Calculated properties

Crystal & System & Functional & C$_{Q}$(⁷³Ge) [MHz] & Asymmetry parameter η & Atomic spin population (Voronoi partitioning) [electrons] & N$_{d}$↑ − N$_{d}$↓ in the atom's PAW sphere [electrons] \\
\hline
tetragonal GeO$_{2}$ & Y$_{\mathrm{Ge}}$, charge +1, spin 1, about C2v symmetry, nucleus: Ge with 6 O at 1.88 to 1.92 Å, 4.3 Å from the atom with the most spin, mean of 4 alike & HSE06 & 16.6 & 0.61 & 0.000 & 0.001 \\